| crystal | symmetry | functional | ΔE_mix vs. Cm SiSn and Cm PbSn [meV/atom] |
|---|---|---|---|
| PbSi3Sn4 | Cm | vdW-DF-C09 | 62.13 |